DFT results

| compound | system | method | remark | ε(+/0) − Ev [eV] | Ec − ε(+/0) [eV] |
|---|---|---|---|---|---|
| sphalerite TeZn | substitutional B impurity at the Te site | HSE06 | spin-orbit coupling matters here, and is left out; a charge may not be stable | 0.02 | 2.31 |